Simulation summary

According to DFT-PBEsol, ordered In₀.₅Al₀.₅N [R3m, no. 160] (at 8 GPa) has a mean atomic volume of 12.3 Å3/atom.
At the DFT-r2SCAN level, ordered Si₂.₅Ge₀.₅C₂ [Imm2, no. 44] ((001) biaxial strain, ε = -1.5%) shows a mean atomic volume of 11.7 Å3/atom.
According to PET-OMat-S+D3(BJ) (machine-learned potential), GaInAlN3 [C2/m] has a mean atomic volume of 10.1 Å3/atom.
At the DFT-PBEsol level, TiSn₂SiO₈ [P3m1, no. 156] (at 2 GPa) shows a mean atomic volume of 23.8 Å3/atom.
At the DFT (LDA) level, Ag₅F₃I₂ [Immm, no. 71] shows a mean atomic volume of 17.9 Å3/atom.
According to DFT-PBEsol, Pt₂In₃ [P3̄m1, no. 164] has a mean atomic volume of 19.8 Å3/atom.
According to CHGNet 0.3.0 (machine-learned potential), MnZnOTe [P3m1] (-2% biaxial strain in the (0001) plane) (remark: doubtful: it relaxed to a cell whose proportions differ from the given one's by over 8%) has a mean atomic volume of 20.1 Å3/atom.
According to DFT-r2SCAN, NaZn₂Ge₂ [I4/mmm, no. 139] has a mean atomic volume of 18.8 Å3/atom.
According to DFT-r2SCAN, RuPdSi₂ [Pmn2₁, no. 31] has a mean atomic volume of 14.0 Å3/atom.
At the DFT (LDA) level, ordered W₀.₅Mo₀.₅O₃ [P4mm, no. 99] shows a mean atomic volume of 13.6 Å3/atom.
At the PBE+U level, CaFeReO₆ [Pc, no. 7] shows a mean atomic volume of 12.5 Å3/atom.
At the DFT-PBE level, BeNi [Pm3̄m, no. 221] ((001) biaxial strain, ε = -0.8%) shows a mean atomic volume of 8.9 Å3/atom.